Calculated properties

Crystal  Space group  Case  Theory  Remark  Result
GeSi3  P-4m2  Ru on Si's site, an ordered alloy, on the 1c site with 4 Si neighbours at a mean 2.36 Å  DD-RSH-CAM  -  shortest Ru–Si separation, defect charge 0 2.29 angstrom; Δr(Ru) from the lattice site, q = 0 0.05 angstrom
Si(100)-(2×1), with one I on each dimer atom  -  etch step (*Si)2(*SiI)SiI + HI(g) → (*Si)(*SiI)SiI2 + *SiH (HI breaking the Si-Si back bond), 1.18 nm² cell  rev-vdW-DF2//r2SCAN+rVV10  r2SCAN+rVV10 missed its lab check on barriers; a lower path may exist; includes the strain of a crowded layer  activation energy from the adsorbed state 2.62 eV; transition-state energy relative to the separated reactants 2.38 eV; back-reaction barrier 1.24 eV; overall activation energy (maximum energy increase from any state to any subsequent state) 2.62 eV
clean (001) surface of C54-type TiSi2  -  HfCl4 adsorbed on a full inhibitor layer of (dimethylamino)trimethylsilane (bound by SiMe3(NMe2) → SiC3H9* + C2H6N*; 1.3 per nm²), cell footprint 1.57 nm²  transition-state theory on r2SCAN+rVV10  not checked against measurements; it binds more strongly between the inhibitors; the slab has a lower form; with estimated vibrations  activation energy for molecular desorption from the Arrhenius equation at 250 °C 0.54 eV; log10 of the pre-exponential factor for molecular desorption in s⁻¹ at 250 °C 17.6; log10 of the molecular desorption rate constant in s⁻¹ at 150 °C 11.2; log10 of the molecular desorption rate constant in s⁻¹ at 250 °C 12.4
brookite TiO2 with 1 Zn for Ti and 1 O vacancy in 8 formula units  -  lowest arrangement found, stress-free  DFT-LDA  the same calculation in r2SCAN+rVV10 missed its lab check; these methods wrongly put other TiO2 phases below rutile; the brookite cell's phonons weren't tested  ΔE_tot w.r.t. the rutile-type phase -19.1 meV per formula unit
AbA-BcB-stacked bilayer of Janus MoSSe (Se-Mo-S, bottom to top) on WSe2  -  stacking notation starts at the bottom, capitals mark anions, common in-plane lattice imposed on the layers  optB86b-vdW  not checked against measurements  computed E_gap 1.3 eV
SnCl3⁺ + SiH3O + 2e⁻ channel in electron ionization of gas-phase SnCl3(OSiH3)  -  -  B2GP-PLYP-D3(BJ)//ωB97X-D3(BJ)  not checked against measurements  thermochemical threshold E_th(0 K) 12.55 eV
Rh  Fm-3m  Cr on Rh's site at the 1/2⟨110⟩ edge dislocation, Burgers vector 1/2⟨110⟩, line along ⟨112⟩, glide plane (111), one defect per 9.3 Å of line  RPBE on PBEsol geometries  the same calculation in r2SCAN missed its lab check in other metals  binding energy to the dislocation (positive = attractive) 0.12 eV
a-HfO2 with a surface OH coverage of 6.7 per nm²  -  tetrakis(dimethylamido)hafnium adsorbed on a full inhibitor layer of 2,2,6,6-tetramethyl-3,5-heptanedione (enol) (bound by Hthd + OH* → C11H19O2* + H2O; 1.7 per nm²), cell footprint 1.19 nm², gas pressure set to 10 Pa  transition-state theory on rev-vdW-DF2//r2SCAN+rVV10  not checked against measurements; one patch of a glass that a learned potential made; with estimated vibrations  log10 of the equilibrium fractional coverage by the intact molecule at 250 °C, ignoring reactions -10.6
the reaction H2* + F* → HF* + H* on Ru(0001) precovered with 5.9 I per nm²  -  1.02 nm² cell  r2SCAN+rVV10//rev-vdW-DF2  not checked against measurements  reaction energy relative to isolated adsorbed species, without coadsorbate interactions 0.26 eV
polar orthorhombic (Pca21) HfO2 with N on 3.12% of the anion sites and F on 3.12% of the anion sites  -  zero stress, Hf32O60N2F2 supercell, single domain, axis 1 ∥ long axis, axis 3 ∥ P (fluorite reference)  GGA-PBEsol  not checked against measurements  elastic modulus C44 88 GPa; elastic modulus C55 90 GPa; elastic modulus C66 128 GPa
removal of one fluorine atom from a free CF3OCF=CF2 molecule to leave CF2OCFCF2  -  parent molecule: perfluoro(methyl vinyl ether)  ωB97M-V//ωB97X-D3(BJ)  not checked against measurements  bond dissociation energy (BDE) at 0 K 5.50 eV
interstitial Ir atom in OSG (SiCOH) with two methyl groups per three Si atoms  -  total charge +2, E_F halfway between the band edges, sample mean over cells with the metal at each cell's lowest-energy site  r2SCAN+rVV10 on r2SCAN geometries  not checked against measurements; the glass is a bond-switching model  solution energy with bulk iridium as the reference state 7.90 eV; incorporation energy relative to an isolated Ir atom 0.33 eV
clean W(110) surface  -  reaction [C4H10O3P]* + Mo(PhEt)2 → [C4H10O3P]Mo(PhEt)* + PhEt (Mo(PhEt)2 = bis(ethylbenzene)molybdenum) at a full inhibitor layer of butylphosphonic acid (bound by BuPO3H2 → PC4H10O3* + ½ H2; 5.4 per nm²), less one molecule per cell,, cell footprint 1.48 nm²  optB88-vdW//r2SCAN+rVV10  not checked against measurements; from a constrained structure, not a true saddle; the reference layer relaxed to a lower form  transition-state energy relative to the separated reactants 2.56 eV; activation barrier from the adsorbed state 3.40 eV
gaseous TaI3⁻  -  quartet, anion of: tantalum triiodide  ωB97X-D3(BJ)  -  harmonic frequency ω_1 (of 6 modes, lowest first) 26 1/cm; harmonic frequency ω_2 (of 6 modes, lowest first) 34 1/cm; harmonic frequency ω_3 (of 6 modes, lowest first) 35 1/cm; harmonic frequency ω_4 (of 6 modes, lowest first) 151 1/cm; harmonic frequency ω_5 (of 6 modes, lowest first) 203 1/cm; harmonic frequency ω_6 (of 6 modes, lowest first) 204 1/cm
4H-SiC  P63mc, No. 186  N_i-O_i, 4H polytype, charge +1, Cs symmetry, atom: the defect's O, with 1 C and 2 Si as neighbours  r²SCAN  -  highest single-atom vibrational wavenumber with all other atoms frozen 957 1/cm; middle principal Einstein frequency of the atom with the rest of the lattice held fixed 670 1/cm; Einstein wavenumber along the softest principal axis (all other atoms fixed) 298 1/cm
gaseous ZrF2Cl2  -  name: dichlorodifluorozirconium  r2SCAN-D4//ωB97X-D3(BJ)  -  first vertical ionization energy 11.69 eV
near-interface hydrogen interstitial in SiO2/4H-SiC(1-100)  -  2.9 Å into the 4H-SiC from interface 1, bonded to 1 C + 1 Si at charge +1, bonded to 3 Si at charge -1  HSE  one site in one model; a metastable level; its depth differs with its charge; this method missed its lab check; includes rebonding  E_opt(-1 → 0) above E_V of 4H-SiC 0.59 eV; lattice relaxation energy following the vertical -1 → 0 transition 0.73 eV; ΔQ (0/-1) 6.0 amu^½ Å
nitrogen-on-oxygen substitutional defect in amorphous indium-gallium-zinc oxide (In:Ga:Zn molar ratio of 1:4:1)  -  O site, pre-defect bonds to Ga of 1.85/1.91/2.01 Å, E_F = E_C, vs. ½N2 and ½O2  r²SCAN  a learned potential made the glass; not checked against measurements, and a related check on crystals missed; a single hole may be bound too weakly; one site in one model  E^f (q = 0) 4.32 eV
antipolar Pbca ZrO2 co-doped with 12.5% Sc on the cation sublattice and 6.25% F on the anion sublattice  -  relaxed lattice parameters and positions (zero stress), one Zr28Sc4O60F4 SQS, no configurational averaging  r2SCAN+rVV10  -  effective coordination number (ECN) of Sc 6.9; average bond length l_av of Sc 2.151 angstrom; effective coordination number (ECN) of Zr 6.8; average bond length l_av of Zr 2.145 angstrom; effective coordination number (ECN) of O 3.5; average bond length l_av of O 2.141 angstrom
CHC overlayer on RuAl(110) with both Al and Ru exposed  -  1.01 nm² of surface per periodic cell  optB88-vdW//rev-vdW-DF2  not checked against measurements  E_form per adsorbate (mean, 6.9 nm⁻², reference states CH4(g), H2(g)) 2.66 eV; E_form per adsorbate (mean, 7.9 nm⁻², reference states CH4(g), H2(g)) 2.80 eV
Al_In-H complex near the amorphous Al2O3/bixbyite In2O3(001) interface  -  site in bixbyite In2O3, depth 1.1 Å, origin at interface 1  HSE  one site in one model; shallow levels aren't counted  most stable charge state from the valence-band maximum to the conduction-band minimum of bixbyite In2O3 1 e
a free-standing (100) film of 3 cation layers cut from anatase (I41/amd) TiO2  -  bare  one-shot HSE06 on r2SCAN+rVV10 orbitals and geometries  not checked against measurements; these methods wrongly put other TiO2 phases below rutile  ΔE_bulk of the parent crystal vs. rutile (P42/mnm) -90.5 meV per cation
amorphous In2O3  -  O atom (bonded to 4 In; to 3 In without the defect; 2.96 Å from the defect) at an O vacancy holding one H (charge -1; as H on metal; the missing O was bonded to 3 In; nearest metals In at 2.1 Å, In at 2.4 Å, In at 2.5 Å, In at 3.2 Å and In at 3.6 Å)  HSE06 on r2SCAN geometries  such values missed their lab check; a learned potential made the glass; it may ionize in a larger cell; metals trap two of the electrons, and in HSE06 such forms are almost never as stable as charge +1; includes a lasting rearrangement of the glass  NQCC C_Q for ¹⁷O -4.53 MHz
(01-12) surface of α-AlF3 at its hexacoordinate site  -  ligand transfer F* + SiCl4 → Cl* + SiFCl3, which hands Cl to a top Al atom (originally bonded to 6 F; already with 1 Cl in place of as many F), simulation cell with a 1.92 nm² cross-section parallel to the surface  transition-state theory on rev-vdW-DF2//r2SCAN+rVV10  r2SCAN+rVV10 missed its lab check on barriers; the products lie above the transition state  log10 of the reaction rate per free site (s⁻¹) from the gas at 1 Torr and 150 °C -15.3; log10 of the reaction rate per free site (s⁻¹) from the gas at 1 Torr and 250 °C -12.3; log10 of the reaction rate per free site (s⁻¹) from the gas at 1 Torr and 350 °C -10.2; common logarithm of the elementary-step rate constant in s⁻¹ at 150 °C, referenced to the adsorbed state -8.9; common logarithm of the elementary-step rate constant in s⁻¹ at 250 °C, referenced to the adsorbed state -4.9; common logarithm of the elementary-step rate constant in s⁻¹ at 350 °C, referenced to the adsorbed state -2.2